Computed values

HSE06 hybrid DFT predicts that trigonal In$_{2}$Lu$_{4}$O$_{9}$ (P-3c1, #165) has a calculated smallest valence-to-conduction band separation at the same k-point of 4.32 eV, a volumetric mass density of 8.86 g/cm³ and a formation energy ΔE$_{cp}$ relative to the most competing phases of 57 meV per atom.
r2SCAN meta-GGA predicts that AlRh2O6 (P42/mnm) has a magnetic moment per atom of 0.00 μB per atom.